At the PBEsol+D3(BJ) level, rhombohedral AuAlS2 in R-3m shows a calculated band-gap energy of 1.49 eV. At the DFT (PBEsol) level, orthorhombic WPt in Pmma shows a calculated band-gap energy of 0.00 eV.